optB88-vdW predicts that monoclinic Ga4AlSb2As3 [Cm, no. 8] has an energy of mixing from Ga4AlSb5 and Ga4AlAs5 in the Imm2 structure of 18.57 meV/atom.

GGA-PBE gives a thin film exposing the (0001) face of TaSi2 (about 11 Å thick, with Nb for the outermost Ta) a density of states within about 0.2 eV of the Fermi level of 0.722 states/eV per atom.